With WC, we obtain for orthorhombic PdSeS (space group #29) (remark: doubtful) an average DOS within approximately ±0.4 eV of the Fermi level of 0.186 states/eV per atom.
Calculations on orthorhombic Pt₂CoSi₆ (space group #71) with WC yield an average DOS within approximately ±0.4 eV of the Fermi level of 0.179 states/eV per atom.
With DFT (LDA), we obtain for a tantalum-for-vanadium substitution in rhombohedral CrVCSi (space group #160) (25% Ta doping) an average DOS within approximately ±0.4 eV of the Fermi level of 0.996 states/eV per atom, an electron spin polarization in an energy window around EF of 0.54 %, a net spin magnetic moment per cell of 1.109 Bohr magnetons and a maximum local spin moment of 0.291 Bohr magnetons.
With LAK, we obtain for trigonal SnGe₄C (space group #156) an average DOS within approximately ±0.4 eV of the Fermi level of 0.155 states/eV per atom.
Calculations on a phosphorus-for-sulfur substitution (next to 2 Ta and 1 W) in orthorhombic MoW₂TaS₈ (space group #25) (substituted fraction x = 1/16) with DFT (PBE) yield an average DOS within approximately ±0.4 eV of the Fermi level of 0.257 states/eV per atom.
With PBE+D3(BJ), we obtain for Ga3AlAs2Bi2 (space group Pm) an average DOS within approximately ±0.4 eV of the Fermi level of 0.113 states/eV per atom.
Calculations on a neutral silicon-on-titanium antisite defect (site 3 of 3) in orthorhombic Ti₃TaSi₃Ge (space group #25) (32-atom simulation cell) with r2SCAN+SOC yield an average DOS within approximately ±0.4 eV of the Fermi level of 0.497 states/eV per atom.
With PW91, we obtain for Ge substituting for Si in Ti5Si3 (space group P63/mcm) (16.7% Ge) an average DOS within approximately ±0.4 eV of the Fermi level of 0.724 states/eV per atom.
With DFT (PBEsol), we obtain for a neutral germanium interstitial in monoclinic Si₅C₄Ge (space group #8) (30-atom simulation cell) (remark: doubtful: the average over energy may be far from the value at the Fermi level itself, and can even change the other way) an average DOS within approximately ±0.4 eV of the Fermi level of 0.104 states/eV per atom.
Calculations on rhombohedral MoTa₃O₆ (space group #146) with DFT (r2SCAN) yield an average DOS within approximately ±0.4 eV of the Fermi level of 0.518 states/eV per atom.
With DFT (PBEsol), we obtain for orthorhombic NiTiSi₂ (space group #59) an average DOS within approximately ±0.4 eV of the Fermi level of 0.450 states/eV per atom.
With DFT (PBEsol), we obtain for a neutral germanium interstitial in rhombohedral GeSi₇ (space group #146) (32-atom simulation cell) an average DOS within approximately ±0.4 eV of the Fermi level of 0.243 states/eV per atom.
Calculations on a boron-for-carbon substitution (site 7 of 7) in monoclinic Si₈C₇Ge (space group #6) (7.14% B doping) with DFT (PBE) yield an average DOS within approximately ±0.4 eV of the Fermi level of 0.039 states/eV per atom.
With GFN1-xTB (tight binding), we obtain for a chlorine-for-selenium substitution (site 3 of 6) in trigonal Pt₄SSe₆Te (space group #156) (substituted fraction x = 1/24) an average DOS within approximately ±0.4 eV of the Fermi level of 0.364 states/eV per atom.
With r2SCAN+D3(BJ), we obtain for In substituting for Zr in HfZrSe3Te (space group Pm) (1 in 4) (remark: doubtful) an average DOS within approximately ±0.4 eV of the Fermi level of 0.169 states/eV per atom.
With DFT (PBE), we obtain for TiGeSi (space group F222) an average DOS within approximately ±0.4 eV of the Fermi level of 0.375 states/eV per atom.
Calculations on a tin-for-silicon substitution (site 2 of 2) in orthorhombic Ti₃TaSi₄ (space group #47) (25% Sn doping) with LAK yield an average DOS within approximately ±0.4 eV of the Fermi level of 0.532 states/eV per atom.
Calculations on a zinc-for-copper substitution in C15b SnCu₄Mg (substituted fraction x = 1/16) with DFT (PBE) yield an average DOS within approximately ±0.4 eV of the Fermi level of 0.124 states/eV per atom.
Calculations on hexagonal VWS₄ (space group #187) with PBE+D3(BJ) yield an average DOS within approximately ±0.4 eV of the Fermi level of 0.294 states/eV per atom, an electron spin polarization in an energy window around EF of -19.38 % and a maximum local spin moment of 0.695 Bohr magnetons.
With DFT (LDA), we obtain for B2 AlNi (space group #221) an average DOS within approximately ±0.4 eV of the Fermi level of 0.429 states/eV per atom.
With DFT (PBEsol), we obtain for TiWCS (space group P-6m2) an average DOS within approximately ±0.4 eV of the Fermi level of 0.436 states/eV per atom.
With GFN1-xTB (tight binding), we obtain for lacunar spinel Nb₄GaSe₈ an average DOS within approximately ±0.4 eV of the Fermi level of 0.952 states/eV per atom.
Calculations on a neutral missing carbon atom in hexagonal AgMo₂KC₂ (space group #187) (24-atom simulation cell) with DFT (PBE) yield an average DOS within approximately ±0.4 eV of the Fermi level of 0.674 states/eV per atom.
Calculations on an aluminum-for-silicon substitution (next to 4 C) in tetragonal Si₂CGe (space group #115) (12.5% Al doping) with DFT (r2SCAN) yield an average DOS within approximately ±0.4 eV of the Fermi level of 0.126 states/eV per atom.
With DFT (PBEsol), we obtain for a lithium-for-zinc substitution in tetragonal Ni₂ZnO₄ (space group #88) (substituted fraction x = 1/4) an average DOS within approximately ±0.4 eV of the Fermi level of 0.521 states/eV per atom, an electron spin polarization in an energy window around EF of 73.70 %, a net spin magnetic moment per cell of 6.924 Bohr magnetons and a maximum local spin moment of 0.672 Bohr magnetons.
Calculations on Si substituting for Al in CoAl (space group P213) (12.5% Si) with DFT (LDA) yield an average DOS within approximately ±0.4 eV of the Fermi level of 0.882 states/eV per atom.
With DFT (LDA), we obtain for trigonal AlInCO (space group #156) (remark: doubtful) an average DOS within approximately ±0.4 eV of the Fermi level of 0.114 states/eV per atom.
Calculations on a manganese-for-tungsten substitution (site 4 of 4) in orthorhombic Ni₃W₄ (space group #42) (12.5% Mn doping) with DFT (r2SCAN) yield an average DOS within approximately ±0.4 eV of the Fermi level of 0.783 states/eV per atom, an electron spin polarization in an energy window around EF of 1.96 %, a net spin magnetic moment per cell of 2.87 Bohr magnetons and a maximum local spin moment of 2.974 Bohr magnetons.
Calculations on monoclinic NbTa₂HfC₄ (space group #12) with BLYP yield an average DOS within approximately ±0.4 eV of the Fermi level of 0.312 states/eV per atom.
With r2SCAN+rVV10, we obtain for trigonal NiTeSe (space group #156) an average DOS within approximately ±0.4 eV of the Fermi level of 0.451 states/eV per atom.
With PBE+D3(BJ), we obtain for CuSb2AlTe5 (space group P3m1) (remark: doubtful: the average over energy may be far from the value at the Fermi level itself, and can even change the other way) an average DOS within approximately ±0.4 eV of the Fermi level of 0.266 states/eV per atom.
Calculations on orthorhombic In₂Mg₂Ba₄Si₃Ge (space group #42) with DFT (r2SCAN) yield an average DOS within approximately ±0.4 eV of the Fermi level of 0.422 states/eV per atom and a ΔH_mix relative to Ba₂MgInGe₂ (Pmm2) and Ba₂MgInSi₂ (Pmm2) of 1.386 meV per atom.